Calculated properties

With optB86b-vdW, we obtain for V8MoWAl2 (I4/mmm) (remark: doubtful: it includes the strain energy of another functional's geometry) a mixing energy relative to V4MoAl and V4WAl in the P4/mmm structure of 0.846 meV per atom.